The (010) surface plane of InPd2 (No. 62) (thickness t = 6.3 Å) was studied in MS-B86bl, where its theoretical band-gap energy equals 0.00 eV.

Al3Cu2PdZr3 (No. 189) was studied in r2SCAN+SOC, where its DOS near EF (about ±0.4 eV) equals 0.504 states/eV per atom.

Within SG4, IrMg6 (No. 63) is found to have a DOS near EF (about ±0.4 eV) of 0.454 states/eV per atom.

Within DFT-PBEsol, SrIrCuZn (R3m) is found to have a lowest optical phonon frequency at Γ (imaginary shown as negative) of 63.92 cm-1.

Within SG4, neutral V_Al in AlAg5 (No. 123) (supercell of 24 atoms) (remark: doubtful) is found to have a DOS near EF (about ±0.4 eV) of 0.310 states/eV per atom.

Within PET-OMAD-S (machine-learned potential), Ru2Mg2P (No. 127) is found to have a cell volume per atom of 15.6 A^3/atom.

Pd substituting for Pt in CaLaPt4 (F-43m) (1 in 16) was studied in optB88-vdW, where its DOS near EF (about ±0.4 eV) equals 0.589 states/eV per atom.

Within DFT-r2SCAN, Cl_Br (site 3 of 4) in Sc7CBr12 (No. 146) (1 out of 24) is found to have a DOS near EF (about ±0.4 eV) of 0.387 states/eV per atom.

Within DFT-PBEsol, the (100) surface plane of InRh2P (No. 59) (thickness t = 3.5 Å) is found to have a vacuum work function of 4.52 eV.

Zr_W (site 3 of 4) in MoTiW2Si4 (No. 25) (1 out of 8) was studied in DFT-HSE06, where its DOS near EF (about ±0.4 eV) equals 0.325 states/eV per atom.

Pt3Fe2Mo (No. 123) was studied in DFT-r2SCAN, where its cell volume per atom equals 14.3 A^3/atom.

Si_Ga in Al3Ga2Mg2 (No. 12) (1 out of 8) was studied in MS-PBEl, where its DOS near EF (about ±0.4 eV) equals 0.293 states/eV per atom.

Within PBEsol+DMFT, the (100) surface of KFeAs (P4/nmm) (3.8 Å film) is found to have a theoretical band-gap energy of 0.00 eV.

Neutral V_As in Sr4As2Te (No. 141) (supercell of 28 atoms) was studied in LC-ωPBE, where its total magnetization of the cell equals 1 μB and its maximum site-projected spin moment equals 0.012 μB.

Within HSE06+D3, a 2D sheet of Sn2SSe3 (No. 166) (1L) is found to have an electron affinity (EA) of 5.11 eV.

Within DFT-PBEsol, neutral V_Zr (site 2 of 2) in TiZr2Pb3O9 (No. 156) (supercell of 30 atoms) (remark: doubtful: the moment doesn't fit the electron count, so bands are partly filled on this k-mesh) is found to have a total magnetization of the cell of 3.038 μB and a maximum site-projected spin moment of 0.867 μB.

Within HSE03, the (010) surface plane of Ga2InScN4 (No. 12) (thickness t = 4.7 Å) is found to have a vacuum work function of 4.57 eV.

Sc substituting for Co in delafossite PdCoO2 (R-3m) (1 in 7) was studied in WC, where its DOS near EF (about ±0.4 eV) equals 0.361 states/eV per atom.

Within DFT-r2SCAN, a neutral W vacancy (site 2 of 2) in W2TiMoTe8 (P3m1) (36-atom cell) is found to have a DOS near EF (about ±0.4 eV) of 0.480 states/eV per atom.

Within optPBE-vdW, WHf2Si2 (No. 127) is found to have a DOS near EF (about ±0.2 eV) of 0.296 states/eV per atom.

Mn_Hf (6-fold site) in Hf3Ge2 (No. 127) (1 out of 18) was studied in DFT-HSE06, where its DOS near EF (about ±0.4 eV) equals 0.459 states/eV per atom, its near-EF spin polarization equals -0.85 %, its total magnetization of the cell equals 2.713 μB and its maximum site-projected spin moment equals 4.189 μB.

The (100) surface of Sr2Pt2In (C2/c) (14.9 Å film) was studied in r2SCAN+D3(BJ)-ATM, where its vacuum work function equals 2.81 eV.

GaYI2Cl2 (No. 2) was studied in optB86b-vdW, where its theoretical band-gap energy equals 1.74 eV.

Neutral C_i in Al2Hf6N (No. 225) (36 atoms per supercell, pure elements as reference) was studied in DFT-r2SCAN, where its E_f equals -0.88 eV.

Within DFT-PBEsol, the (11-20) surface plane of NiPdCo4 (No. 187) (thickness t = 3.8 Å) is found to have a surface energy per unit area of 2.59 J/m2.

Within r2SCAN+D3(BJ), O_N (next to 2 In and 4 Sc) in In3Sc2YN6 (No. 47) (1 out of 12) is found to have a substitution energy E_sub of -2.44 eV.

Within optB88-vdW, P_O in PbCdO3 (No. 148) (1 out of 18) is found to have a total magnetization of the cell of 1.045 μB and a maximum site-projected spin moment of 0.694 μB.

Within DFT-PBEsol, YNiAl5 (P4/mmm) is found to have an E_f of -0.47 eV atom⁻¹.

Within DFT-r2SCAN, ZrHfPbBaO6 (No. 216) is found to have a mixing energy relative to BaPbHf2O6 and BaPbZr2O6 in the Fm-3m structure of -0.244 meV atom⁻¹.

Within MACE-MPA-0 (machine-learned potential), In3Al5Pt6Si (No. 146) is found to have a Voigt–Reuss–Hill shear modulus of 45.41 GPa, a Hill-averaged Young's modulus of 122.6 GPa, a maximum zone-centre phonon frequency ω_max of the modelled cell of 300.1 cm-1, a mixing energy relative to Pt6In8Si and Pt6Al8Si in the R-3 structure of 58.42 meV atom⁻¹, a VRH Poisson's ratio of 0.350 and a polycrystalline longitudinal sound velocity of 4.295 km s⁻¹.

Neutral Si_Ga in GaTa5Si2 (No. 140) (32 atoms per supercell, pure elements as reference) was studied in SCAN+rVV10 (remark: doubtful: it includes the strain energy of another functional's geometry), where its E_f equals -0.41 eV.

Within DFT-r2SCAN, the (101) surface of Sc2PdCu2 (I4/mmm) (9.6 Å film) is found to have a vacuum work function of 3.35 eV.